| compound | case | theory | remark | result |
|---|---|---|---|---|
| arsenic dangling bond backed by two Ga atoms and one As atom, near an Al2O3/GaAs(001) (As-terminated) interface | 1.2 Å into the GaAs from interface 1, the upper As-terminated (001) face of GaAs against Al2O3, total charge 0, reaction: among the atoms of As• + HCl, a step that breaks Cl-H and forms As-H | RPBE | one path at one site in one model; a more direct path may be much lower; not checked against measurements | activation energy of the forward reaction 0.04 eV; reverse reaction barrier 1.55 eV |
| vacant O site near the interface of Al-doped HfO2/SiO2 on Si(001) | 0.8 Å into the amorphous SiO2 from interface 2, the first interface of SiO2 with HfO2, total charge 0, reaction: Si-Si + H2O → Si-OH + H-Si | RPBE | one path at one site in one model; an end point may not be fully relaxed; not checked against measurements | activation energy of the forward reaction 1.57 eV; reverse reaction barrier 2.39 eV; energy of the final state relative to the initial state -0.82 eV |
| •Si≡O3 defect near the SiO2/Si(110) interface | 4.3 Å into the amorphous SiO2 from interface 2, total charge 0, reaction: Si• + H2O → Si-OH + H | DFT (r2SCAN) | one path at one site in one model; an end point may not be fully relaxed; the climb out of an intermediate well exceeds this barrier; more than one step, with one saddle converged; not checked against measurements | activation energy of the forward reaction 0.14 eV |
| regular Si-O bond near the a-Al2O3/a-SiO2 interface | 0.4 Å into the amorphous Al2O3 from interface 1, total charge 0, reaction: among the atoms of Si-O + a free H atom, a step that breaks Al-O, Al-O and Al-O and forms Al-O and O-H | DFT (r2SCAN) | one path at one site in one model; a more direct path may be much lower; not checked against measurements | activation energy of the forward reaction 1.66 eV; reverse reaction barrier 0.44 eV |
| a Si dangling bond (backed by one Ge, one O and one Si) near the interface of SiO2 on Si0.5Ge0.5(001) strained to Si | 0.7 Å into the Si0.5Ge0.5 from interface 2, total charge 0, reaction: Si-H + H2O → Si-OH + H2 | r2SCAN+rVV10 | one path at one site in one model; an end point may not be fully relaxed; not checked against measurements | activation energy of the forward reaction 1.50 eV; reverse reaction barrier 1.43 eV; energy of the final state relative to the initial state 0.07 eV |
| nitrogen vacancy near the interface of (0001)-oriented GaN with Al2SiO5 | 0.8 Å into the GaN from interface 2, the N face, (000-1), of GaN against Al2SiO5, total charge +1, reaction: among the atoms of the N vacancy + H2, a step that breaks Ga-H and Si-H and forms Ga-H and Si-H | DFT (r2SCAN) | one path at one site in one model; a more direct path may be much lower; not checked against measurements | activation energy of the forward reaction 0.93 eV; reverse reaction barrier 0.93 eV |
| C dangling bond with three C back-bonds near the SiO2-on-diamond(111) interface | 0.7 Å into the diamond from interface 2, total charge 0, reaction: C• + H2 → C-H + H | HISS | one path at one site in one model; not checked against measurements | activation energy of the forward reaction 0.55 eV; reverse reaction barrier 0.63 eV; energy of the final state relative to the initial state -0.08 eV |
| O dangling bond (backed by one Si) near the interface of SiO2 on the polar faces of 4H-SiC | 3.3 Å into the amorphous SiO2 from interface 1, the Si face, (0001), of 4H-SiC against SiO2, total charge +1, reaction: among the atoms of O-H + H on an anion, a step that breaks Si-C, O-H and O-H and forms C-H and O-H | hybrid DFT (HSE06) | one path at one site in one model; a more direct path may be much lower; an end point may not be fully relaxed; more than one step, with one saddle converged; this method missed its lab check | activation energy of the forward reaction 1.44 eV; reverse reaction barrier 2.38 eV |
| unsaturated bond on a Ga atom bonded to three As atoms, close to the interface of Al2O3 on In0.5Ga0.5As(110) | 0.8 Å into the In0.5Ga0.5As from interface 2, the lower (110) face of In0.5Ga0.5As against Al2O3, total charge 0, reaction: Ga-H → bare Ga + H in a nearby bond | hybrid DFT (HSE06) | one path at one site in one model; the bonds that change differ from those named; not checked against measurements | activation energy of the forward reaction 1.54 eV |
| an O vacancy near the interface of amorphous Al2O3 on β-Ga2O3(-201) | 1.0 Å into the amorphous Al2O3 from interface 2, total charge 0, reaction: the O vacancy + H2 → 2 H on its cations | hybrid DFT (HSE06) | one path at one site in one model; not checked against measurements | activation energy of the forward reaction 1.07 eV; reverse reaction barrier 2.89 eV; energy of the final state relative to the initial state -1.82 eV |
| an N dangling bond (backed by three Ga) near the interface of Si3N4 on the polar faces of Al0.25Ga0.75N | 0.9 Å into the Al0.25Ga0.75N from interface 2, the N face, (000-1), of Al0.25Ga0.75N against Si3N4, total charge 0, reaction: N-H → bare N + H on a nearby anion | hybrid DFT (HSE06) | one path at one site in one model; not checked against measurements | activation energy of the forward reaction 0.46 eV; reverse reaction barrier 0.34 eV; energy of the final state relative to the initial state 0.12 eV |
| threefold-coordinated Si atom with one dangling bond and three Si neighbours, near the interface between HfO2 and Si(001) | 0.6 Å into the Si from interface 1, the upper (001) face of Si against HfO2, total charge 0, reaction: Si-F + H2O → Si-OH + HF | HISS | one path at one site in one model; the bonds that change differ from those named; an end point may not be fully relaxed; more than one step, with one saddle converged; not checked against measurements | activation energy of the forward reaction 1.00 eV |
| near-interface Ga dangling bond backed by three N, SiO2 on the polar faces of Al0.25Ga0.75N | 0.6 Å into the Al0.25Ga0.75N from interface 1, the metal face, (0001), of Al0.25Ga0.75N against SiO2, total charge 0, reaction: Ga• + H2O → Ga-OH + H | RPBE | one path at one site in one model; the released atom ends up bonded, not free; more than one step, with one saddle converged; not checked against measurements | activation energy of the forward reaction 1.45 eV |
| a regular Si-O bond near the interface of amorphous La2O3 on amorphous SiO2 | 2.7 Å into the amorphous SiO2 from interface 1, total charge 0, reaction: Si-O + HCl → Si-Cl + H-O | RPBE | one path at one site in one model; not checked against measurements | activation energy of the forward reaction 3.23 eV; reverse reaction barrier 3.72 eV; energy of the final state relative to the initial state -0.50 eV |
| ordinary Si–O bond near the interface between the SiO2 film and the GaN(1-100) surface | 1.3 Å into the amorphous SiO2 from interface 1, total charge 0, reaction: Si-O + H2O → Si-OH + H-O | RPBE | one path at one site in one model; the bonds that change differ from those named; may include a change elsewhere in the stack; not checked against measurements | activation energy of the forward reaction 2.14 eV; reverse reaction barrier 1.99 eV; energy of the final state relative to the initial state 0.15 eV |
| SiO2 on Si0.75Ge0.25(110) strained to Si | Si dangling bond (backed by three Si, a centre of the Pb family) near the interface, 0.7 Å into the Si0.75Ge0.25 from interface 2, total charge 0, reaction: Si-H + H′2 → Si-H′ + HH′ | r2SCAN+rVV10 | one path at one site in one model; the same calculation in HSE06 missed its lab check | activation energy of the forward reaction 2.39 eV; reverse reaction barrier 2.39 eV; energy of the final state relative to the initial state 0.00 eV |
| O vacancy near the interface between amorphous SiO2 and monolayer MoS2, SiO2 on top | 2.5 Å into the amorphous SiO2 from interface 1, total charge 0, reaction: Si-Si + HCl → Si-Cl + H-Si | HISS | one path at one site in one model; not checked against measurements | activation energy of the forward reaction 1.04 eV; reverse reaction barrier 3.23 eV; energy of the final state relative to the initial state -2.19 eV |
| near-interface V_N in a pseudomorphic Al0.25Ga0.75N/GaN(0001) heterostructure | 6.0 Å into the Al0.25Ga0.75N from interface 1, the Ga face, (0001), of GaN against Al0.25Ga0.75N, total charge +1, reaction: the N vacancy + H2 → 2 H on its cations | hybrid DFT (HSE06) | one path at one site in one model; the H2 is bound to the site; not checked against measurements | activation energy of the forward reaction 0.19 eV; reverse reaction barrier 1.84 eV; energy of the final state relative to the initial state -1.66 eV |
| threefold-coordinated Ge atom with one dangling bond and three Ge neighbours, near the interface between HfO2 and Ge(001) | 0.7 Å into the Ge from interface 2, the lower (001) face of Ge against HfO2, total charge 0, reaction: Ge-H → bare Ge + H on a nearby anion | hybrid DFT (HSE06) | one path at one site in one model; not checked against measurements | activation energy of the forward reaction 0.74 eV; reverse reaction barrier 1.50 eV; energy of the final state relative to the initial state -0.76 eV |
| O dangling bond backed by one Hf near the amorphous HfO2/monolayer WSe2 interface | 1.2 Å into the amorphous HfO2 from interface 1, total charge 0, reaction: O-H → bare O + H on a nearby anion | RPBE | one path at one site in one model; not checked against measurements | activation energy of the forward reaction 1.61 eV; reverse reaction barrier 0.44 eV; energy of the final state relative to the initial state 1.16 eV |
| near-interface oxygen vacancy in a-ZrO2/a-Al2O3 | 1.9 Å into the amorphous Al2O3 from interface 1, total charge +2, reaction: H in the O vacancy + H on a nearby anion → the vacancy + H2 | HISS | one path at one site in one model; an end point may not be fully relaxed; the reactants have a lower arrangement; not checked against measurements | activation energy of the forward reaction 0.30 eV |
| Ge dangling bond backed by two Si and one Ge near the interface of SiO2 on relaxed Si0.25Ge0.75(001) | 0.9 Å into the Si0.25Ge0.75 from interface 1, total charge 0, reaction: Ge• + HF → Ge-F + H | r2SCAN+rVV10 | one path at one site in one model; the released atom ends up bonded, not free; an end point may not be fully relaxed; not checked against measurements | activation energy of the forward reaction 1.17 eV |
| an O vacancy near the interface of amorphous HfO2 on amorphous SiO2 (model 2) | 5.3 Å into the amorphous SiO2 from interface 1, total charge 0, reaction: Si-Si + a free H atom → Si• + H-Si, or a bridge of H | DFT (r2SCAN) | one path at one site in one model; not checked against measurements | activation energy of the forward reaction 0.08 eV; reverse reaction barrier 1.84 eV; energy of the final state relative to the initial state -1.76 eV |
| a Si dangling bond (backed by three Si) near the interface of Al2O3 on Si(001) | 0.5 Å into the Si from interface 2, the lower (001) face of Si against Al2O3, total charge 0, reaction: among the atoms of Si• + HCl, a step that breaks O-H | RPBE | one path at one site in one model; a more direct path may be much lower; the start was held apart, and is no minimum; more than one step, with one saddle converged; the start differs between HSE06 and r2SCAN; not checked against measurements | activation energy of the forward reaction 0.52 eV |
| Si dangling bond with two Si and one O back bonds near the interface of Si(001) with an Al2O3/SiO2 stack | 0.5 Å into the Si from interface 1, the upper (001) face of Si against SiO2, total charge 0, reaction: Si• + H2 → Si-H + H | hybrid DFT (HSE06) | one path at one site in one model; the released atom ends up bonded, not free; this method missed its lab check | activation energy of the forward reaction 0.86 eV; reverse reaction barrier 0.79 eV; energy of the final state relative to the initial state 0.07 eV |
| O-vacancy defect near the Hf0.5Zr0.5O2(100) (orthorhombic)/Al2O3 (amorphous) interface | 1.3 Å into the amorphous Al2O3 from interface 1, total charge 0, reaction: the O vacancy + H2 → 2 H on its cations | DFT (r2SCAN) | one path at one site in one model; the H2 is bound to the site; the reactants have a lower arrangement; not checked against measurements | activation energy of the forward reaction 0.10 eV; energy of the final state relative to the initial state -2.08 eV |
| Si₂Ge≡Si• defect at a HfO2/SiO2 dielectric on Si0.75Ge0.25(001) pseudomorphic to Si | 0.4 Å into the Si0.75Ge0.25 from interface 1, the upper (001) face of Si0.75Ge0.25 against SiO2, total charge 0, reaction: Si• + HCl → Si-Cl + H | RPBE | one path at one site in one model; the released atom ends up bonded, not free; an end point may not be fully relaxed; not checked against measurements | activation energy of the forward reaction 1.10 eV |
| unsaturated bond on a Ga atom bonded to three N atoms, close to the interface of HfO2 on GaN(0001) | 0.7 Å into the GaN from interface 1, the Ga face, (0001), of GaN against HfO2, total charge 0, reaction: Ga-H + H2O → Ga-OH + H2 | hybrid DFT (HSE06) | one path at one site in one model; not checked against measurements | activation energy of the forward reaction 1.35 eV; reverse reaction barrier 1.32 eV; energy of the final state relative to the initial state 0.03 eV |
| O dangling bond (backed by two Hf) near the interface of amorphous HfO2 on monolayer MoS2 | 1.5 Å into the amorphous HfO2 from interface 2, total charge 0, reaction: O-H + H′2 → O-H′ + HH′ | HISS | one path at one site in one model; may include a change elsewhere in the stack; not checked against measurements | activation energy of the forward reaction 2.13 eV; reverse reaction barrier 1.85 eV; energy of the final state relative to the initial state 0.28 eV |
| O vacancy near the interface of the (001) face of monoclinic ZrO2 on amorphous SiO2 | 0.2 Å into the monoclinic ZrO2 from interface 1, total charge 0, reaction: the O vacancy + H2 → 2 H on its cations | HISS | one path at one site in one model; not checked against measurements | activation energy of the forward reaction 0.72 eV; reverse reaction barrier 1.90 eV; energy of the final state relative to the initial state -1.18 eV |
| oxygen vacancy near the interface of (0001)-oriented Al0.25Ga0.75N with Al2O3 | 1.1 Å into the amorphous Al2O3 from interface 1, the Ga face, (0001), of Al0.25Ga0.75N against Al2O3, total charge 0, reaction: the O vacancy + H2 → 2 H on its cations | DFT (r2SCAN) | one path at one site in one model; the start was held apart, and is no minimum; a doubtful saddle; no saddle lies above both ends; not checked against measurements | activation energy of the forward reaction 0.00 eV |
| O vacancy near the interface of amorphous SiO2 on rutile SnO2(101) | 1.9 Å into the rutile SnO2 from interface 1, total charge +1, reaction: H in the O vacancy → the vacancy + H on a nearby anion | HISS | one path at one site in one model; a route with other bond changes is lower; not checked against measurements | activation energy of the forward reaction 2.41 eV; reverse reaction barrier 2.52 eV |